Within DFT-PBEsol, In3ScO6 (R-3) is found to have a Debye temperature from elastic constants of 441.4 K. Ga₂Al₅P₇ (Imm2, no. 44) was studied in PET-OMat-S (machine-learned potential), where its Debye temperature from elastic constants equals 498.6 K. Within DFT (LDA), Sr₂CaO₃ (P-3m1, no. 164) is found to have a Debye temperature from elastic constants of 503.4 K. Within DFT (r2SCAN), FrScO₂ (I-42d, no. 122) is found to have a Debye temperature from elastic constants of 194.7 K. CoBiS (Pmn2₁, no. 31) was studied in DFT-PBEsol, where its Debye temperature from elastic constants equals 330.5 K. RbRhTe2 (R-3m) was studied in DFT-PBEsol, where its Debye temperature from elastic constants equals 208.4 K. MoPtCu (P-6m2, no. 187) was studied in DFT-PBEsol, where its Debye temperature from elastic constants equals 390.7 K. Ti3Rh (Fm-3m) was studied in DFT-PBEsol (remark: not the ground state), where its Debye temperature from elastic constants equals 380.3 K. Li₂SrTiO₄ (I-42m, no. 121) was studied in DFT-PBEsol, where its Debye temperature from elastic constants equals 480.1 K. K₂Bi₂O₅ (P1, no. 1) was studied in DFT (r2SCAN), where its Debye temperature from elastic constants equals 204.9 K. CsRb2Br3 (P-3m1) was studied in N12, where its Debye temperature from elastic constants equals 125.0 K. LaSn₃P₄ (Pm-3m, no. 221) was studied in DFT-PBEsol, where its Debye temperature from elastic constants equals 298.4 K. Within optPBE-vdW, NaN3 (I4/mcm) is found to have a Debye temperature from elastic constants of 409.8 K. Within DFT-PBEsol, Ti₂TaSn (Ama2, no. 40) is found to have a Debye temperature from elastic constants of 258.1 K. Within DFT-PBEsol, K₂YInO₄ (P2/m, no. 10) is found to have a Debye temperature from elastic constants of 436.7 K. Within DFT-PBEsol, Y₂S₂Te (P-3m1, no. 164) is found to have a Debye temperature from elastic constants of 258.9 K.